Computed values

Q: What does r2SCAN give for PdCrTe4 (No. 10)?
A: The computed bandgap is 0.0 eV.